- cubic yttrium sesquioxide, Zn dopant on an Y site, charge +1, spin 1, on the Y site with 6 O at a mean 2.28 Å, about C2 symmetry, nucleus: O with 3 Y at 2.26 to 2.36 Å, with the most spin, mean of 2 alike: r²SCAN on HSE06 geometries (remark: a lower, rearranged state exists; in a test radical the isotropic part was over 25% off the all-electron value) isotropic ¹⁷O hyperfine coupling a -42.1 MHz, axial ¹⁷O hyperfine coupling b (A∥ = a + 2b) -54.6 MHz
- Os2Al3 (I4/mmm), free-standing 1.88 nm thick (101) film, 31 atomic layers, both faces Al-terminated and cut 0.59 Å above the next Al layer, 300 K, current along [010]: RPBE on rescaled r²SCAN geometries (remark: not checked against measurements; functionals differ widely on its moments) ballistic conductance per width 12.8 G₀/nm, ballistic conductance per cross-sectional area 0.522 ×10¹⁵ S/m², ratio to the bulk's ballistic conductance per area 0.973, ratio to the bulk's conductivity (at the same constant relaxation time) 0.708, share of the ballistic conductance in the majority spin channel 50 %
- the reaction Si2H6* → SiH3SiH2* + H* on Co/Si-terminated CoSi(100) precovered with 3.4 CH2CHCH2 per nm², 1.17 nm² cell: r²SCAN+rVV10//rev-vdW-DF2 (remark: not checked against measurements; the layer rearranges into a higher form than its reference, and a lower one may exist; an adsorbed state may be short-lived; it may split as it lands; the slab's lower magnetic state isn't used) reaction energy (each species adsorbed separately) 0.06 eV
- dissociation of adsorbed Al(CH3)2Cl into adsorbed Al(CH3)Cl and CH3 on the Al/Rh-terminated RhAl(110) surface bearing 11.9 F atoms per nm², cell cross-section 1.01 nm^2: harmonic transition-state theory on r²SCAN+rVV10//rev-vdW-DF2 (remark: the same calculation in rev-vdW-DF2 missed its lab check on clean surfaces' barriers; the surface itself rearranges; the layer rearranges into a higher form than its reference, and a lower one may exist; an adsorbed state may be short-lived; it may split as it lands; the layer has a lower arrangement that the search missed; the saddle has no imaginary mode on a rigid slab; may include a further rebuilding of the surface; may be too fast, as any rise to the separated fragments isn't counted) log10 of the forward rate constant in s⁻¹ (200 °C) 12.1, log10 of the forward rate constant in s⁻¹ (300 °C) 12.1, log10 of the forward rate constant in s⁻¹ (400 °C) 12.2